DFT results

r²SCAN gives an O atom (bonded to 2 In, 1 Ga and 1 Zn; 3.65 Å from the defect) at an O vacancy (charge +2; the missing O was bonded to 3 In and 1 Ga; nearest metals Ga at 2.1 Å, In at 2.3 Å, In at 2.4 Å, In at 2.5 Å and Zn at 3.1 Å) in amorphous InGaZnO4 (remark: not checked against measurements; a learned potential made the glass; includes a lasting rearrangement of the glass; without the cell's charged background, about 0.2 eV higher per unit of positive charge; with the core hole its sign may differ) an initial-state O 1s core-level shift (CLS) from the mean O binding energy in the defect-free film of -0.12 eV and a change in the atom's initial-state O 1s binding energy on introducing the defect of -0.19 eV.